DFT results

DFT (PBEsol) predicts that MoTeSe in R3m, rhombohedral (+3% biaxial strain in (0001), no Poisson relaxation) has a theoretical VBM–CBM gap of 0.48 eV.